DFT results

When rocksalt titanium mononitride (space group Fm-3m, cubic) (-1% (001) biaxial strain) is calculated with GGA-PBE, the ρ is 5.436 g/cm^3, the ⟨d_NN⟩ is 2.104 Å, the d_min(N–first shell) is 2.104 Å, the longest center-to-vertex distance in the N coordination polyhedron is 2.134 Å and the ε_zz (z normal to the (001) plane) is 0.396 %. In experiments on unstrained TiN (cubic, Fm-3m), the density is 5.4 g/cm³ (293 K).